First-principles data

| Formula | Space group | Functional | Calculated energy band gap [eV] |
|---|---|---|---|
| orthorhombic CuMnTiS4 | Imma, No. 74 | r2SCAN meta-GGA | 0.00 |